Calculated properties

Calculations on ZrRb₂ClI₃Br₂ (space group Cm) with PBE0 yield a volume of 41 Å³/atom.

With DFT (r2SCAN), we obtain for InGa3Al4Sb8 (space group R3m) a volume of 30 Å³/atom.

With DFT (LDA), we obtain for tungstyl chloride (WO₂Cl₂) (space group Pmc2₁) a volume of 22 Å³/atom.

Calculations on LuMoO4I (space group C2/m) with DFT-PBEsol yield a volume of 18 Å³/atom.

With MACE-MPA-0 (machine-learned potential), we obtain for CdAuRhY (space group Pmmm) a volume of 20 Å³/atom.

With r2SCAN+D3(BJ), we obtain for WSTe (space group R3m) (+1% biaxial strain in the (0001) plane) a volume of 22 Å³/atom.

With DFT (r2SCAN), we obtain for MgLiKTe₂ (space group I4̄m2) a volume of 31 Å³/atom.

Calculations on LaGaF6 (space group Fm-3m) with SevenNet-l3i5 (machine-learned potential) yield a volume of 19 Å³/atom.